{"compound": "Zr5Sb3S", "space_group": "P63/mcm", "system": "r2SCAN structure", "method": "DFT-r2SCAN", "mean Fermi velocity vF [×10⁵ m/s]": 3.94}
{"compound": "thermal ALD recipe for NiSi₂ on silicon-terminated NiSi₂(111) with Ni(iPr-dad)2 dosed before Si₃H₈", "system": "doses: 10 Pa for 2 s then 100 Pa for 10 s, with 5 s purges, iPr-dad: 1,4-diisopropyl-1,4-diazabutadiene", "method": "a mean-field microkinetic model on optB88-vdW//rev-vdW-DF2 (worse than guessing on published processes)", "remark": "this model missed its lab check; growth from the precursor alone may be false; the model has no sink for the precursor's carbon, so any that stays limits growth; no growth of NiSi2, with solid C favoured; that may be false, as this functional puts deposition too far uphill; not yet steady", "net growth per cycle of nickel at a deposition temperature of 300 °C [atoms/nm²]": 0.00, "net growth per cycle of silicon at a deposition temperature of 300 °C [atoms/nm²]": 0.0088}
{"compound": "bare TiSi₂(001) in the C54 phase", "system": "reaction [C6H6N]* + MoO2Cl2 → Cl* + [C6H6N]MoO2Cl* at a full inhibitor layer of aniline (bound by aniline → C6H6N* + H*; 4.5 per nm²), slab cell with a surface area of 1.57 nm²", "method": "r2SCAN+rVV10", "remark": "not checked against measurements; from a constrained structure, not a true saddle; the slab has a lower form; the top may be a constrained point on the way into the layer", "ΔE‡ relative to the separated reactants [eV]": 0.67}
{"compound": "wurtzite GaN", "system": "Mn incorporated on the Ga sublattice (Mn(Ga)), total magnetic moment 3 μB for q = +1 and 4 μB for q = 0", "method": "r2SCAN + one-dimensional multiphonon theory with HSE06 coupling", "remark": "from an extrapolated curve; other routes probably dominate; such values missed their lab check badly, and real capture can be far faster", "direct nonradiative multiphonon electron capture cross section at room temperature, initial charge state +1 [cm²]": 7e-19}
{"compound": "Al₄Ca", "space_group": "I4/mmm, no. 139", "method": "DFT-r2SCAN", "remark": "not checked against measurements", "Schottky defect formation energy per formula unit, non-interacting defects [eV]": 3.33, "exchange antisite (AB + BA) formation energy, defects far apart [eV]": 3.86, "Al Frenkel defect formation energy per pair, non-interacting limit [eV]": 2.74, "Ca Frenkel defect formation energy per pair, non-interacting limit [eV]": 4.53}
{"compound": "5L MoS₂ (AbA BaB AcA CbC BcB)", "system": "sites labeled bottom to top, uppercase for anions and lowercase for cations", "method": "DFT (LDA)", "remark": "not checked against measurements", "interlayer gap d between layers 1 and 2 from the bottom, measured between facing atomic planes [Å]": 2.927, "interlayer gap d between layers 2 and 3 from the bottom, measured between facing atomic planes [Å]": 2.896, "interlayer gap d between layers 3 and 4 from the bottom, measured between facing atomic planes [Å]": 2.895, "interlayer gap d between layers 4 and 5 from the bottom, measured between facing atomic planes [Å]": 2.925}
{"compound": "reaction Al(CH3CH(CH2)CH3)3Br* → Al(CH3CH(CH2)CH3)2Br* + CH3CH(CH2)CH3* on Al-terminated γ-TiAl(110)", "method": "RPBE//rev-vdW-DF2", "remark": "this method puts whole depositions too far uphill", "ΔE_rxn (species adsorbed separately) [eV]": -0.17}
{"compound": "aqueous conversion of [MnCl(OH)(H2O)4] (octahedral, sextet) to [MnCl(OH)(H2O)3] (trigonal bipyramidal, sextet)", "system": "balanced with H2O(l)", "method": "ωB97M-V/SMD//B3LYP-D4 with no outer waters", "remark": "not checked against measurements; a structure keeps a stray imaginary mode", "standard Gibbs energy change at 25 °C [kJ/mol]": -15.3}
{"compound": "non-polar orthorhombic (Pbcn) Hf0.5Zr0.5O2 with Ta on 3.12% of the cation sites and N on 1.56% of the anion sites", "system": "stress-free, one quasi-random Zr16Hf15TaO63N cell", "method": "r2SCAN+rVV10", "remark": "not checked against measurements", "shortest pseudocubic lattice parameter [Å]": 4.949, "median of the three pseudocubic lattice parameters [Å]": 5.199, "longest pseudocubic axis [Å]": 5.689}
{"compound": "amorphous phase of In-Ga-Zn-O with 1:2:1 cation stoichiometry", "system": "O atom (bonded to 2 Ga and 1 Zn; 2.87 Å from the defect) at an O vacancy (charge +2; the missing O was bonded to 2 In and 1 Ga; nearest metals Ga at 2.0 Å, In at 2.0 Å, In at 2.9 Å, In at 3.4 Å and Ga at 3.5 Å)", "method": "DFT-r2SCAN", "remark": "such values missed their lab check; a learned potential made the glass; includes a lasting rearrangement of the glass", "nuclear quadrupole coupling constant C_Q of ¹⁷O [MHz]": 4.99, "electric field gradient asymmetry parameter": 0.81}
{"compound": "substitutionally doped 2H-MoSe₂ (P63/mmc, Re on Mo, site fraction 12.5%, N_Re = 2.0×10²¹ cm⁻³)", "system": "bulk layered structure, periodically repeated neutral impurities, r2SCAN+rVV10 lattice of the pure host, spin-orbit coupling not included", "method": "TASK on r2SCAN+rVV10 geometries", "remark": "not checked against measurements; the band is ill-defined at some k-points", "Fermi-surface band velocity as a fraction of the undoped band's, corrected for folding by the dopant superlattice": 1.05, "Fermi-surface spectral weight of the unfolded band [%]": 87, "Re contribution to the band at the Fermi level [%]": 23, "fraction of the band on the replaced host atom prior to doping, at the Fermi surface [%]": 9.8}
{"compound": "amorphous InGaZnO₄ quenched at 3 K/ps", "system": "O atom (of a hydroxyl; neighbours Zn at 1.99 Å (which has 4 O), Zn at 2.07 Å (4 O), Zn at 2.08 Å (5 O); H at 0.988 Å; 0.99 Å from the defect) at interstitial H (charge -1; as a hydroxyl; nearest metals Zn at 2.3 Å, Zn at 2.6 Å, Zn at 2.6 Å, In at 2.7 Å and Zn at 2.9 Å)", "method": "LAK on r2SCAN geometries", "remark": "such values missed their lab check; a learned potential made the glass; metals trap two of the electrons, and in HSE06 such forms are almost never as stable as charge +1; includes a lasting rearrangement of the glass", "nuclear quadrupole coupling constant C_Q of ¹⁷O [MHz]": -5.15, "electric field gradient asymmetry parameter": 0.76}
{"compound": "the gas-phase dissociation SiCl2(NHtBu)⁺ → SiCl2⁺ + NHtBu", "method": "ωB97M-V//ωB97X-D3(BJ)", "remark": "not checked against measurements", "ΔE_diss(0 K) [eV]": 5.50}
{"compound": "gas-phase dissociative electron attachment e⁻ + GaMe2(dmp) → GaMe2⁻ + dmp", "system": "dmp: 3-dimethylaminopropyl", "method": "r2SCAN-D4//ωB97X-D3(BJ)", "remark": "not checked against measurements", "0 K thermochemical limit for the reaction [eV]": 2.69}
{"compound": "isolated neutral As–Kr diatomic system", "system": "collision: head-on, energy: CM frame, electronic state: lowest found", "method": "scalar-relativistic PBE0", "remark": "not checked against measurements", "distance of closest approach at 1000 eV [Å]": 0.613, "distance of closest approach at 3000 eV [Å]": 0.4271}
{"compound": "dipolar dissociation (DD) channel e⁻ + IrOI₂ → I⁻ + [IrOI]⁺ + e⁻ (gas phase)", "method": "B2GP-PLYP-D3(BJ)//ωB97X-D3(BJ)", "remark": "not checked against measurements; a ground state's spin is unsure", "0 K thermochemical limit for the reaction [eV]": 8.90}
{"compound": "SiO₂ on the polar planes of SiC (4H polytype)", "system": "O atom (bonded to 1 H at 1.03 Å and 2 Si at 1.74 to 1.82 Å; 2.8 Å from the defect's centre; 1.0 Å into the amorphous SiO2 from the interface at the Si face (0001) of 4H-SiC) at interstitial H (charge +1; 3.8 Å into the amorphous SiO2 from the interface at the Si face (0001) of 4H-SiC) in a stack", "method": "DFT-HSE06", "remark": "one small model of the interface; a bond of the stack has broken", "ground-state IAO charge of O [e]": -0.76}
{"compound": "gaseous Al(CH3O)Cl2", "system": "10 Pa in 100 Pa of N2", "method": "unimolecular rate theory on PBE0-D3(BJ)", "remark": "the same calculation in ωB97M-V missed its lab check on main-group rates", "log10(k_tot/s⁻¹) for one-step unimolecular decomposition at 100 °C": -13.2, "log10(k_tot/s⁻¹) for one-step unimolecular decomposition at 200 °C": -7.4, "log10(k_tot/s⁻¹) for one-step unimolecular decomposition at 300 °C": -3.8, "log10(k_tot/s⁻¹) for one-step unimolecular decomposition at 400 °C": -1.3, "T at which k_uni,tot = 0.01 s⁻¹ (one-step decomposition) [°C]": 370}
{"compound": "Ru(Me-amd)2 adsorbed on Ru(10-15)", "system": "Me-amd: N,N'-dimethylacetamidinate", "method": "rev-vdW-DF2", "net adsorbate charge (Bader partitioning of the electron density) [e]": -0.68, "adsorption-induced work function shift Δφ for a surface area of 1.69 nm² per adsorbate [eV]": -1.26, "highest-frequency harmonic mode of the adsorbate [cm⁻¹]": 3065}
{"compound": "bare wurtzite ZnO(10-10)", "system": "ordered monolayer of the phosphonic acid C12H27O3P (R-PO(OH)2 → RPO3H* + H*, R = dodecyl, H* on a surface anion)", "method": "optB88-vdW on rev-vdW-DF2 geometries", "remark": "not checked against measurements; a small difference, which magnifies errors; at one density or more, a proton has passed between the heads, so the equation gives their average form; at one density or more, protons moved, so the layer isn't quite the equation's product", "incremental reaction energy per added molecule (2.98 → 3.98 nm⁻², negative if exothermic) [eV]": -4.0}
{"compound": "bare, unpassivated NiSi(010) (space group No. 62, Pnma setting, b shortest)", "system": "O atom (bonded to N, and to Si of the surface) of intact adsorbed N2O, adsorbate coverage of 0.89 per nm²", "method": "r2SCAN ΔSCF on r2SCAN+rVV10 geometries", "remark": "its lab check passed, but had no case like this; the thin slab distorts; the surface is metastable, as it has a lower form; at best metastable, as a reacted form is lower; a bond of the surface opens", "O 1s binding energy (referenced to the Fermi level, calibrated to one measured line) [eV]": 531.06}
{"compound": "GeH₄ on an amorphous SiO₂ surface with an Si-CH₃ density of 4.1 nm⁻²", "system": "adsorbed as the whole molecule, 0.69 per square nanometre", "method": "r2SCAN+rVV10", "remark": "one small patch, and a learned potential made the glass", "Bader net charge on the adsorbed molecule or its fragments [e]": 0.02, "adsorption-induced vacuum level shift [eV]": 0.05}
{"compound": "baddeleyite (ZrO₂)", "system": "Ge–N defect pair (Ge(Zr)–N(O)), charge -1, on the O site with 4 Zr at 2.15 to 2.27 Å, atom: Ge with 3 O at 1.81 to 1.91 Å and 1 N at 1.87 Å, part of the defect", "method": "DFT-r2SCAN", "ground-state Bader charge of Ge [e]": 2.29}
{"compound": "amorphous Si3N4 with 4.3 NH2 and 4.3 NH per nm²", "system": "tricarbonyl(trimethylenemethane)ruthenium adsorbed on a full inhibitor layer of methanesulfonic acid (bound by MeSO3H + NH2* → CH3SO3* + NH3; 3.4 per nm²), 1.16 nm² cell", "method": "HSE06-D3(BJ)//r2SCAN+rVV10", "remark": "not checked against measurements; one patch of a glass that a learned potential made; the slab has a lower form", "molecular E_ads, negative for exothermic adsorption [eV]": -0.68}
{"compound": "gas-phase dissociative ionization e⁻ + Sn(tBu)(NMe2)2 → Sn(NMe2)2 + tBu⁺ + 2 e⁻", "method": "PBE0-D3(BJ)//ωB97X-D3(BJ)", "remark": "not checked against measurements", "0 K thermochemical limit for the reaction [eV]": 7.28}
{"compound": "a single Ru adatom on Cu(100) with Mo in a quarter of its top layer", "method": "transition-state theory on r2SCAN+rVV10 with PBEsol's prefactor", "remark": "not checked against measurements; the added element's arrangement is assumed; the prefactor is assumed, and may be tenfold off", "exchange rate per path with a surface atom at 25 °C [s⁻¹]": 0.0097, "exchange rate per path with a surface atom at 100 °C [s⁻¹]": 9.7, "exchange rate per path with a surface atom at 250 °C [s⁻¹]": 25000, "exchange rate per path with a surface atom at 400 °C [s⁻¹]": 2e+06}
{"compound": "Ir(C₂H₄)* → Ir* + C₂H₄* on Ir(111) with 3.9 preadsorbed I atoms per nm²", "system": "lateral cell area: 1.03 nm²", "method": "rev-vdW-DF2", "remark": "this method missed its lab check on clean surfaces' barriers; the clean surface was searched harder than the layer; DFT didn't follow the whole path", "ΔEa,app (covered − clean), with gas-phase reference states [eV]": 0.21}
{"compound": "otherwise H-covered Ge(001)-2×1", "system": "reaction BH3(g) → BH2* + H* (dissociative adsorption) at the two atoms of one dimer (bare Ge and bare Ge), 2.56 nm² cell", "method": "rev-vdW-DF2//r2SCAN+rVV10", "remark": "not checked against measurements; other bonds change too", "E(product) − E(separated reactants) [eV]": -1.44}
{"compound": "Ti-doped tetragonal ZrO₂ (P42/nmc) with 6.25% of the cation sites substituted", "system": "+1% biaxial strain relative to the polar phase's (001) plane, lowest-energy orientation for this phase, one Zr₃₀Ti₂O₆₄ SQS cell", "method": "r2SCAN+rVV10", "remark": "the tetragonal cell is distorted, and is tetragonal only on average", "theoretical density [g/cm3]": 5.852, "effective polar-mode frequency [cm⁻¹]": 227}
{"compound": "aqueous conversion of [WO(C3H4O3)(OH)2(H2O)] (octahedral, singlet, ligand bound by 1 alcohol O and 1 carboxyl O) to [WO2(C3H5O3)(OH)(H2O)] (octahedral, singlet, ligand bound by 1 alcohol OH and 1 carboxyl O, protonated at coordinated alcohol O)", "system": "balanced by liquid water; ligand, in any protonation state: L-lactate", "method": "ωB97M-V/SMD//B3LYP-D4 with 12 explicit outer waters and a learned potential's vibrations", "remark": "not checked against measurements; unsure by about 10 kJ/mol", "standard Gibbs energy change at 25 °C [kJ/mol]": 2.0}
{"compound": "gaseous AlCl2", "method": "ωB97X-D3(BJ)", "dipole moment μ [D]": 1.52}
{"compound": "the gas-phase dissociative electron attachment e⁻ + MoF4(OH) → MoF3(OH) + F⁻", "method": "PBE0-D3(BJ)//ωB97X-D3(BJ)", "remark": "not checked against measurements", "0 K thermochemical limit for the reaction [eV]": 1.00}